formula & symmetry & functional & result \\
\hline
melanothallite (Cu$_{2}$OCl$_{2}$) & - & r²SCAN & maximum spin polarization of the current over all directions 0.0 %; largest altermagnetic splitting between spin-up and spin-down bands 0.00 eV; average altermagnetic spin splitting 0.000 eV; stabilization energy of the best altermagnetic state over the best non-altermagnetic state -4.9 meV per magnetic atom \\
BaNi$_{2}$(AsO$_{4}$)$_{2}$ & R$\bar{3}$, No. 148 & r²SCAN+U & maximum spin polarization of the current over all directions 0.0 %; largest altermagnetic splitting between spin-up and spin-down bands 0.00 eV; average altermagnetic spin splitting 0.000 eV \\
Sr$_{2}$CoO$_{2}$Cl$_{2}$ & I4/mmm, No. 139 & r²SCAN+U & maximum spin polarization of the current over all directions 0.0 %; largest altermagnetic splitting between spin-up and spin-down bands 0.00 eV; average altermagnetic spin splitting 0.000 eV \\
Cs$_{2}$Mn$_{3}$S$_{4}$ & Ibam, No. 72 & r²SCAN+rVV10 & maximum spin polarization of the current over all directions 0.0 %; largest altermagnetic splitting between spin-up and spin-down bands 0.00 eV; average altermagnetic spin splitting 0.000 eV \\
AgCuF$_{3}$ & C2/c, No. 15 & r²SCAN & maximum spin polarization of the current over all directions 0.0 %; largest altermagnetic splitting between spin-up and spin-down bands 0.00 eV; average altermagnetic spin splitting 0.000 eV; stabilization energy of the best altermagnetic state over the best non-altermagnetic state -22.9 meV per magnetic atom \\
SrMoO$_{3}$ & P2$_{1}$/m, No. 11 & r²SCAN+U & maximum spin polarization of the current over all directions 0.0 %; largest altermagnetic splitting between spin-up and spin-down bands 0.00 eV; average altermagnetic spin splitting 0.000 eV; stabilization energy of the best altermagnetic state over the best non-altermagnetic state -11.5 meV per magnetic atom \\
TiCl2F & P42/mmc & r²SCAN+U+rVV10 & maximum spin polarization of the current over all directions 0.0 %; largest altermagnetic splitting between spin-up and spin-down bands 0.00 eV; average altermagnetic spin splitting 0.000 eV; stabilization energy of the best altermagnetic state over the best non-altermagnetic state 0.0 meV per magnetic atom \\
YCrSiO$_{5}$ & C2/c, No. 15 & r²SCAN+U & maximum spin polarization of the current over all directions 0.0 %; largest altermagnetic splitting between spin-up and spin-down bands 0.00 eV; average altermagnetic spin splitting 0.000 eV; stabilization energy of the best altermagnetic state over the best non-altermagnetic state -1.5 meV per magnetic atom \\
TlCuFe2S4 & P4122 & r²SCAN+rVV10 & maximum spin polarization of the current over all directions 0.0 %; largest altermagnetic splitting between spin-up and spin-down bands 0.00 eV; average altermagnetic spin splitting 0.000 eV; stabilization energy of the best altermagnetic state over the best non-altermagnetic state -0.3 meV per magnetic atom \\
KCuPdF$_{6}$ & Pmmm, No. 47 & r²SCAN & maximum spin polarization of the current over all directions 0.0 %; largest altermagnetic splitting between spin-up and spin-down bands 0.00 eV; average altermagnetic spin splitting 0.000 eV \\
CuMnO(SO$_{4}$) & C2/c, No. 15 & r²SCAN & maximum spin polarization of the current over all directions 0.0 %; largest altermagnetic splitting between spin-up and spin-down bands 0.00 eV; average altermagnetic spin splitting 0.000 eV; stabilization energy of the best altermagnetic state over the best non-altermagnetic state -7.0 meV per magnetic atom \\
paramelaconite (Cu$_{4}$O$_{3}$) & - & r²SCAN & maximum spin polarization of the current over all directions 0.0 %; largest altermagnetic splitting between spin-up and spin-down bands 0.00 eV; average altermagnetic spin splitting 0.000 eV; stabilization energy of the best altermagnetic state over the best non-altermagnetic state -10.8 meV per magnetic atom \\
Fe$_{2}$AuF$_{3}$ & I$\bar{4}$m2, No. 119 & r²SCAN+U & maximum spin polarization of the current over all directions 0.0 %; largest altermagnetic splitting between spin-up and spin-down bands 0.00 eV; average altermagnetic spin splitting 0.000 eV; stabilization energy of the best altermagnetic state over the best non-altermagnetic state -19.0 meV per magnetic atom \\
Sr3OsN3 & P63/m & r²SCAN & maximum spin polarization of the current over all directions 0.0 %; largest altermagnetic splitting between spin-up and spin-down bands 0.00 eV; average altermagnetic spin splitting 0.000 eV \\
KCuMnS$_{2}$ & P4$_{2}$/mmc, No. 131 & r²SCAN & maximum spin polarization of the current over all directions 0.0 %; largest altermagnetic splitting between spin-up and spin-down bands 0.00 eV; average altermagnetic spin splitting 0.000 eV \\
MnCrCl$_{4}$ & P2$_{1}$2$_{1}$2, No. 18 & r²SCAN+U & maximum spin polarization of the current over all directions 0.0 %; largest altermagnetic splitting between spin-up and spin-down bands 0.00 eV; average altermagnetic spin splitting 0.000 eV; stabilization energy of the best altermagnetic state over the best non-altermagnetic state -6.9 meV per magnetic atom \\
Mn2OF2 & P-1 & r²SCAN+U & maximum spin polarization of the current over all directions 0.0 %; largest altermagnetic splitting between spin-up and spin-down bands 0.00 eV; average altermagnetic spin splitting 0.000 eV \\
Cs$_{2}$AgFeCl$_{6}$ & Fm$\bar{3}$m, No. 225 & r²SCAN+U & maximum spin polarization of the current over all directions 0.0 %; largest altermagnetic splitting between spin-up and spin-down bands 0.00 eV; average altermagnetic spin splitting 0.000 eV \\
CoRuO4 & I41md & r²SCAN+U & maximum spin polarization of the current over all directions 0.0 %; largest altermagnetic splitting between spin-up and spin-down bands 0.00 eV; average altermagnetic spin splitting 0.000 eV; stabilization energy of the best altermagnetic state over the best non-altermagnetic state -374.8 meV per magnetic atom \\